ReTe₂ (space group P6₃/mmc) was studied in SevenNet-l3i5 (machine-learned potential) (remark: doubtful: it includes the strain energy of another functional's geometry), where its E_f equals 0.13 eV atom⁻¹.

W4SeS7 (space group R3m) (-1% biaxial strain in the (0001) plane) was studied in LDA, where its strain energy per atom equals 3.453 meV/atom and its average in-plane stress (tensile positive) equals -3.118 GPa.

ZnGeN₂ (space group R3m) (at 2.5 gigapascals) was studied in PET-OMat-S (machine-learned potential), where its lowest ω_opt(Γ) (< 0 if imaginary) equals 121.2 cm^-1.

Within MACE-MPA-0 (machine-learned potential), MgPb₄SSe₄ (space group I4mm) (under biaxial strain of +1.6% in the (110) plane) is found to have a strain energy per atom of 3.931 meV/atom and an average in-plane stress (tensile positive) of 1.293 GPa.

B2 NiAl (-1% [111] uniaxial strain) was studied in GGA-PBE, where its lowest ω_opt(Γ) (< 0 if imaginary) equals 292.6 cm^-1.

Within PBE0@PBE, Mo₄SSe₅Te₂ (space group P3m1) (P3m1 ordering, 12% unlike pairs) is found to have a theoretical electronic band gap of 1.37 eV.

MgSn₂ZnO₄ (space group Pmmm) was studied in r2SCAN+rVV10 (remark: doubtful: it includes the strain energy of another functional's geometry), where its E_f equals -1.35 eV atom⁻¹.

When Mg3Bi2 (P-3m1) is measured, the formation enthalpy is -30.3 kcal/mol (298 K). trigonal Mg₃Bi₂ was studied in PET-OMat-S+D3(BJ) (machine-learned potential), where its E_f equals -0.17 eV atom⁻¹.

ordered Si₀.₅Ge₀.₅ (space group P6̄m2) was studied in Tersoff (force field), where its cell volume per atom equals 21.3 Å3/atom.

When ZrS2 (hexagonal, P-3m1) is measured, the formation enthalpy is -577.4 kJ/mol (298 K). Within PBE+D2, ZrS₂ (space group I4₁/amd) (remark: doubtful: it includes the strain energy of another functional's geometry) is found to have an E_f of -1.43 eV atom⁻¹.

Within GGA-PBE, LuMn2Sb2 (space group P-3m1) is found to have a DOS within ~0.2 eV of E_F of 0.595 states/eV per atom and a highest spin magnetic moment among all atomic sites of 3.963 Bohr magnetons.

SnSiO4 (space group P-421m) was studied in MACE-MPA-0 (machine-learned potential), where its cell volume per atom equals 10.2 Å3/atom.